DFT results

Crystal	Symmetry	Case	Theory	Magnetic moment [μB per atom]
NaMo2O4	I41/amd	-	WC	0.00
SrLaFeTiO6	F-43m	uniaxial ε_[111] = +1.5%, ε⊥ = 0	GGA-PBEsol	0.10
Mn2OSe	R-3m	lattice parameters set to Fe2OSe values	GGA-PBEsol	1.90
MoVS3Se	P3m1	+1.5% [1-100] uniaxial strain	PBE+D3(BJ)	0.14